Formula & Symmetry & Case & Method & Remark & Distance between indium and its closest atom, for In on the site nearest the fault plane [Å] & In nearest-neighbour distance far from the fault plane [Å] \\
\hline
Ti (titanium) & P6$_{3}$/mmc, #194 & In substituting for Ti at the unstable stacking fault for 1/3[$\bar{1}$2$\bar{1}$0] slip on (10$\bar{1}$0) & r2SCAN meta-GGA & this method probably overstates the magnetism & 2.815 & 2.906 \\